| Formula | Method | q_Hirshfeld(Ga) in product 1 [e] | Length of the new bromine–hydrogen bond in the second reaction product [Å] | BO_Mayer(Br–H) of the new bond in product 2 | Hirshfeld partial charge q(Br) in the second product [e] |
|---|---|---|---|---|---|
| the gas-phase abstraction Ga(C2H5)3 + Br → Ga(CH3CH)(C2H5)2 + HBr | ωB97X-D3(BJ) | 0.46 | 1.42 | 0.99 | -0.10 |